DFT results

Zr-Co-In compound Zr4Co2In5 (space group P2/m) by PBE -> volume 20.6 Å³ per atom